Calculated properties

clean tungsten (110) versus OH-terminated amorphous TiO2 (4.1 OH/nm²), initial uptake of tetrakis(dimethylamido)hafnium after the inhibitor acetic acid (100 Pa; a layer with a one-molecule gap in each cell wherever it stays), P_prec = 10 Pa | transition-state theory on optB88-vdW//r²SCAN+rVV10 (no better than guessing on published processes) (remark: r2SCAN+rVV10 missed its lab check on sticking probabilities; first steps on ideal surfaces, not a film's selectivity; one patch of a glass that a learned potential made; this approach missed its lab check on selectivity; uptake on TiO2 may be too high; uptake on W(110) is rough) | log10 uptake rate on W(110) minus log10 uptake rate on TiO2 at 150 °C: -28.1 | log10 uptake rate on W(110) minus log10 uptake rate on TiO2 at 250 °C: -24.8 | log10 uptake rate on W(110) minus log10 uptake rate on TiO2 at 350 °C: -22.4